- WSi2C3 in Imm2, -0.75% uniaxial strain along [001]: WC near-Fermi-level density of states (DOS, window half-width ≈ 0.2 eV) 0.453 states/eV per atom
- In2PbI3Cl3 in P1: GGA-PBEsol formation energy from the elements -0.87 eV per atom
- ScPtZn in P-62m: PET-MAD-S 1.6 (machine-learned potential) bulk modulus B 119 GPa
- Tl3VO4 in Imm2, -0.75% uniaxial strain along [100]: evGW@r2SCAN computed direct gap E_g,dir 4.409 eV